When the reaction Si-H* + Ru(tmm)(CO)3 → Si-Ru(CO)3(tmm·H)* (Ru(tmm)(CO)3 = tricarbonyl(trimethylenemethane)ruthenium) at a full inhibitor layer of butylphosphonic acid (bound by BuPO3H2 + H* → PC4H10O3* + H2; 5.1 per nm²) on H-terminated Si(100)-(2×1), one H per surface dimer atom (1.18 nm² cell, gas at 10 Pa) is calculated with transition-state theory on HSE06-D3(BJ)//r²SCAN+rVV10 (remark: not checked against measurements; a surface atom is drawn up, over an unknown barrier; from a constrained structure, not a true saddle; its electronic state is in doubt; other bonds change too; the final products' energy is unknown; with estimated vibrations), the log10 of the net rate per site in s⁻¹ at 150 °C, ignoring competing reactions is -71.6, the log10 of the net rate per site in s⁻¹ at 250 °C, ignoring competing reactions is -57.8 and the log10 of the net rate per site in s⁻¹ at 350 °C, ignoring competing reactions is -48.4. When the gas-phase reaction Ba(iPr-amd)2 + H2O → Ba(OH)(iPr-amd) + HiPr-amd (iPr-amd: N,N'-diisopropylacetamidinato) is calculated with ωB97M(2)//PBE0-D3(BJ) (remark: not checked against measurements), the heat of reaction at 298 K (ΔH, negative if exothermic) is 25.3 kJ/mol. We ran HSE06 on a Si dangling bond (backed by two O and one Si) near the interface of SiO2 on Si(001) (model 2) (0.9 Å into the amorphous SiO2 from interface 1, total charge +1, reaction: Si-H + H on an anion → bare Si + H2) (remark: one path at one site in one model; the bonds that change differ from those named; the reactants have a lower arrangement; this method missed its lab check) and found that its forward activation energy is 0.35 eV. We ran r²SCAN-D4//ωB97X-D3(BJ) on the gas-phase dissociative ionization e⁻ + GaFI2 → GaI2⁺ + F + 2 e⁻ (remark: not checked against measurements) and found that its Eth (thermochemical, 0 K) is 12.49 eV. We ran r2SCAN on an In atom (with a share of the trapped electrons; neighbours O at 2.13, 2.25, 2.26 and 2.40 Å; nearest metal In at 2.89 Å; 1.94 Å from the defect) at an O vacancy holding one H (charge -1; as H on metal; the missing O was bonded to 3 In; nearest metals In at 1.9 Å, In at 2.0 Å, In at 2.4 Å, In at 2.7 Å and Zn at 4.0 Å) in indium zinc oxide (amorphous, 5 In per 1 Zn) (remark: such values missed their lab check, which had only other elements; a learned potential made the glass; the structure isn't a minimum in HSE06; it may ionize in a larger cell; metals trap two of the electrons, and in HSE06 such forms are almost never as stable as charge +1) and found that its QCC C_Q for In-115 is -221 MHz and its asymmetry parameter η of the electric field gradient tensor is 0.81. We ran transition-state theory on optB88-vdW//r²SCAN+rVV10 on the reaction Ru(EtCp)(NC4H4) → RuC11H13N(H)* (in which the surface's O-H bond parts, with what it took from the surface in brackets; Ru(EtCp)(NC4H4) = (ethylcyclopentadienyl)(pyrrolyl)ruthenium) on a-MoO₃ surface (4.1 OH nm⁻²) representing the native oxide of molybdenum (1.46 nm² cell, gas at 10 Pa) (remark: r2SCAN+rVV10 missed its lab check on sticking probabilities; a higher saddle may lie on the way; no saddle was found; one patch of a glass that a learned potential made) and found that its log10 of the forward rate per site in s⁻¹ at 250 °C, ignoring the reverse reaction is 4.2. When O impurity at the Σ9 (221)[11̄0] symmetric tilt grain boundary in face-centered cubic Cu (one solute atom per 0.77 nm²) is calculated with PBEsol (remark: only its sign in r2SCAN was checked against measurements), the solute-induced change in the work of separation per solute atom in the Rice-Wang model, solute staying where cleavage leaves it (negative = embrittling) is -0.98 eV. We ran optB88-vdW//r²SCAN+rVV10 on the reaction O-H* + MoCp2H2 → O-MoH2(C5H5)* + CpH (MoCp2H2 = bis(cyclopentadienyl)dihydridomolybdenum) on amorphous SiO₂ with 4.1 OH/nm² (1.45 nm² cell) (remark: r2SCAN+rVV10 missed its lab check on barriers; one patch of a glass that a learned potential made; the reference surface relaxed to a lower form; the slab has a lower form) and found that its saddle-point energy relative to the isolated reactants is -0.34 eV. When LuAuIn [P-62m] (r2SCAN structure) is calculated with HSE06, the ballistic-limit conductance per cross-sectional area, current crossing the (0001) plane is 0.496 ×10¹⁵ S/m², the ballistic-limit conductance per cross-sectional area, current crossing the (101̄0) plane is 0.141 ×10¹⁵ S/m², the ballistic-limit conductance per cross-sectional area, current crossing the (112̄0) plane is 0.137 ×10¹⁵ S/m² and the ballistic-limit conductance per cross-sectional area, current crossing the (101̄1) plane is 0.454 ×10¹⁵ S/m². We ran r²SCAN on HSE06 geometries on Ga on In's site in bixbyite In2O3 [Ia-3] (charge +1, spin 1/2, on the In site with 6 O at a mean 2.18 Å, about C1 symmetry, nucleus: O with 1 Ga at 2.13 Å and 2 In at 2.23 to 2.34 Å, with the most spin) and found that its CQ(¹⁷O) is -9.79 MHz and its net unpaired spin inside the atomic Voronoi polyhedron is 0.611 electrons. When the reaction Ru(tmm)(CO)3 → Ru(tmm)(CO)2* + CO* (Ru(tmm)(CO)3 = tricarbonyl(trimethylenemethane)ruthenium) at a full inhibitor layer of butanethiol (bound by BuSH → C4H9S* + ½ H2; 6.1 per nm²) on pristine Co(0001) (1.47 nm² cell, gas at 10 Pa) is calculated with transition-state theory on r²SCAN+rVV10 (remark: not checked against measurements; from a constrained structure, not a true saddle; other bonds change too; the final products' energy is unknown; the inhibitors move aside, over an unknown barrier; the top may be a constrained point on the way into the layer; with estimated vibrations), the log10 of the net rate per site in s⁻¹ at 150 °C, ignoring competing reactions is -77.3, the log10 of the net rate per site in s⁻¹ at 250 °C, ignoring competing reactions is -62.8 and the log10 of the net rate per site in s⁻¹ at 350 °C, ignoring competing reactions is -52.9. When the dipolar dissociation (DD) channel e⁻ + Si(SiH₃)F₃ → F⁻ + [Si(SiH₃)F₂]⁺ + e⁻ (gas phase) is calculated with ωB97M-V//ωB97X-D3(BJ) (remark: not checked against measurements), the Eth (thermochemical, 0 K) is 10.82 eV.